Simulation summary

the gas-phase dissociative electron attachment e⁻ + HiPr-fmd → (CH3)2CHNCHNH⁻ + iPr (parent molecule: N,N'-diisopropylformamidine) was studied in CCSD(T)//ωB97X-D3(BJ) (remark: not checked against measurements), where its thermochemical reaction threshold ΔE(0 K) equals 1.50 eV.
Within CCSD(T)//ωB97X-D3(BJ), the gas-phase dissociative ionization e⁻ + Ni(CO)2(CNMe) → Ni(CO)(CNMe) + CO⁺ + 2 e⁻ (CNMe: methyl isocyanide) (remark: not checked against measurements; some of this molecule's thresholds have a large triples correction) is found to have a thermochemical reaction threshold ΔE(0 K) of 15.36 eV.
Within CCSD(T)//ωB97X-D3(BJ), the gas-phase dissociative ionization e⁻ + SiCl4(NHMe2) → SiCl4 + HNMe2⁺ + 2 e⁻ (remark: not checked against measurements) is found to have a thermochemical reaction threshold ΔE(0 K) of 8.49 eV.
Within CCSD(T)//ωB97X-D3(BJ), F atom elimination from TaF₄(OH) upon gas-phase electron capture to leave the TaF₃(OH)⁻ anion (remark: not checked against measurements) is found to have a thermochemical reaction threshold ΔE(0 K) of 4.38 eV.
Within B2GP-PLYP-D3(BJ)//ωB97X-D3(BJ), Cl atom loss from gaseous YCl₂(NiPr₂) upon electron attachment, with rearrangement of the YCl(NiPr₂)⁻ fragment (remark: not checked against measurements) is found to have a thermochemical reaction threshold ΔE(0 K) of 4.56 eV.
Within r2SCAN-D4//ωB97X-D3(BJ), the gas-phase dissociative ionization e⁻ + TeH(NEt2) → TeH + NEt2⁺ (rearranged) + 2 e⁻ (remark: not checked against measurements) is found to have a thermochemical reaction threshold ΔE(0 K) of 6.66 eV.
Within ωB97M-V//ωB97X-D3(BJ), the gas-phase dissociative ionization e⁻ + Hf(GeH3)(NMe2)3 → Hf(NMe2)3 + GeH3⁺ + 2 e⁻ (remark: not checked against measurements) is found to have a thermochemical reaction threshold ΔE(0 K) of 11.09 eV.
Within r2SCAN-D4//ωB97X-D3(BJ), the gas-phase dissociative ionization e⁻ + Zr(SiMe3)(OMe)3 → Zr(OMe)3 + SiMe3⁺ + 2 e⁻ (remark: not checked against measurements) is found to have a thermochemical reaction threshold ΔE(0 K) of 8.61 eV.
the gas-phase dissociative ionization e⁻ + LaCl2(OtBu) → LaCl(OtBu)⁺ + Cl + 2 e⁻ was studied in CCSD(T)//ωB97X-D3(BJ) (remark: not checked against measurements), where its thermochemical reaction threshold ΔE(0 K) equals 10.46 eV.
the gas-phase ion-pair formation e⁻ + Se(NH2)(OtBu) → Se(OtBu)⁺ + NH2⁻ + e⁻ was studied in CCSD(T)//ωB97X-D3(BJ) (remark: not checked against measurements), where its thermochemical reaction threshold ΔE(0 K) equals 10.09 eV.
the gas-phase dissociative electron attachment e⁻ + C5Me5H → C10H15 (SMILES [CH2]C1=C(C)C(C)C(C)=C1C) + H⁻ (parent molecule: pentamethylcyclopentadiene) was studied in CCSD(T)//ωB97X-D3(BJ) (remark: not checked against measurements), where its thermochemical reaction threshold ΔE(0 K) equals 2.93 eV.
Within ωB97M-V//ωB97X-D3(BJ), the gas-phase dissociative ionization e⁻ + Sn(MeCp)2 → Sn(MeCp)⁺ + MeCp + 2 e⁻ (remark: not checked against measurements) is found to have a thermochemical reaction threshold ΔE(0 K) of 7.65 eV.
Within CCSD(T)//ωB97X-D3(BJ), the gas-phase dissociative electron attachment e⁻ + HfCp(OH)2 → HfCp(OH) + OH⁻ (remark: not checked against measurements) is found to have a thermochemical reaction threshold ΔE(0 K) of 3.74 eV.
Within r2SCAN-D4//ωB97X-D3(BJ), the gas-phase ion-pair formation e⁻ + Co(CF3)(CO)3 → Co(CO)3⁺ + CF3⁻ + e⁻ (remark: not checked against measurements; a ground state's spin is unsure) is found to have a thermochemical reaction threshold ΔE(0 K) of 8.29 eV.
Within ωB97M-V//ωB97X-D3(BJ), the gas-phase ion-pair formation e⁻ + InCl2(hmds) → InCl2⁻ + hmds⁺ (rearranged) + e⁻ (hmds: bis(trimethylsilyl)amido) (remark: not checked against measurements) is found to have a thermochemical reaction threshold ΔE(0 K) of 5.61 eV.
Within B2GP-PLYP-D3(BJ)//ωB97X-D3(BJ), the gas-phase dissociative electron attachment e⁻ + As(NH2)(NHtBu)2 → As(NHtBu)2 + NH2⁻ (remark: not checked against measurements) is found to have a thermochemical reaction threshold ΔE(0 K) of 2.26 eV.
the gas-phase dissociative electron attachment e⁻ + Co(CO)(NO)(NCMe) → Co(CO)(NCMe)⁻ (rearranged) + NO (NCMe: acetonitrile) was studied in B2GP-PLYP-D3(BJ)//ωB97X-D3(BJ) (remark: not checked against measurements; a ground state's spin is unsure), where its thermochemical reaction threshold ΔE(0 K) equals 1.01 eV.
Within r2SCAN-D4//ωB97X-D3(BJ), the gas-phase dissociative electron attachment e⁻ + Pd(NH2)(hfac) → Pd(hfac)⁻ + NH2 (hfac: hexafluoroacetylacetonato) (remark: not checked against measurements) is found to have a thermochemical reaction threshold ΔE(0 K) of 0.54 eV.
Within CCSD(T)//ωB97X-D3(BJ), the gas-phase dissociative electron attachment e⁻ + SeH(NHtBu) → SeH⁻ + NHtBu (remark: not checked against measurements) is found to have a thermochemical reaction threshold ΔE(0 K) of 0.13 eV.
Within ωB97M-V//ωB97X-D3(BJ), the gas-phase dissociative electron attachment e⁻ + CrO2(OH)(OiPr) → CrO2(OH) + OiPr⁻ (remark: not checked against measurements; the double hybrid and the other functionals disagree) is found to have a thermochemical reaction threshold ΔE(0 K) of 1.15 eV.
the gas-phase dissociative ionization e⁻ + Ti(NH2)(NMe2)2 → Ti(NH2)(NMe2) + NMe2⁺ (rearranged) + 2 e⁻ was studied in B2GP-PLYP-D3(BJ)//ωB97X-D3(BJ) (remark: not checked against measurements; a structure keeps a stray imaginary mode), where its thermochemical reaction threshold ΔE(0 K) equals 9.38 eV.
the gas-phase dissociative electron attachment e⁻ + GaMe(Me-amd) → Ga(Me-amd)⁻ (rearranged) + CH3 (Me-amd: N,N'-dimethylacetamidinato) was studied in CCSD(T)//ωB97X-D3(BJ) (remark: not checked against measurements), where its thermochemical reaction threshold ΔE(0 K) equals 1.50 eV.
the electron-attachment-induced fragmentation of an isolated Pd(O₂CH)₂ molecule into isomerized Pd(O₂CH)⁻ and O₂CH was studied in CCSD(T)//ωB97X-D3(BJ) (remark: not checked against measurements), where its thermochemical reaction threshold ΔE(0 K) equals 2.11 eV.
the gas-phase ion-pair formation e⁻ + W(NtBu)(NMe2)2 → W(NtBu)(NMe2)⁻ + NMe2⁺ (rearranged) + e⁻ was studied in PBE0-D3(BJ)//ωB97X-D3(BJ) (remark: not checked against measurements; a ground state's spin is unsure), where its thermochemical reaction threshold ΔE(0 K) equals 8.86 eV.